DFT results

- dissociation step *Al(CH₂CHCH₂)(CH₃)₂ → *Al(CH₂CHCH₂)(CH₃) + *CH₃ on the (110) facet of IrAl terminated by both Al and Ir: rev-vdW-DF2 (remark: this method missed its lab check; close to its periodic image, so may depend on the cell's size) activation barrier from the adsorbed reactant 0.36 eV, energy of the transition state relative to the gas-phase reactant -2.46 eV
- In-Ga-Zn oxide (amorphous, 2:1:2 metal atomic ratio), O atom (neighbours Ga at 1.83 Å (which has 4 O), Ga at 1.95 Å (5 O), In at 2.21 Å (6 O); 3.92 Å from the defect) at an O vacancy (charge 0; the missing O was bonded to 2 In, 1 Ga and 1 Zn; nearest metals Zn at 1.5 Å, In at 1.9 Å, Ga at 2.5 Å, In at 2.6 Å and Zn at 3.1 Å): r2SCAN with a full core hole (remark: such values missed their lab check; a learned potential made the glass) shift of the onset of the O K-edge absorption (relative to the same atom without the defect) -0.23 eV, shift of the centroid of the O K-edge absorption (relative to the same atom without the defect) 0.06 eV